zinc blende GaAs [F4̄3m]; DFT (PBE); theoretical band-gap energy: 0.37 eV [expt.: band gap = 1.4 eV (cubic, 298 K)]
InGa₃Se₄ [Cm], 2D slab, layer count 1; HSE06@PBE; theoretical band-gap energy: 2.60 eV
zinc blende SiGe; GW (G0W0@PBE); theoretical band-gap energy: 1.02 eV [expt.: Si0.5Ge0.5 (alloy, amorphous): optical gap = 1.45 eV (film, hydrogenated a-Si,Ge:H, about 50 at.% Ge, glow discharge, Tauc plot)]
K₂PtS₂ [Immm], (010)-oriented surface, 13.7-Å-thick slab; HSE06@PBE; theoretical band-gap energy: 1.71 eV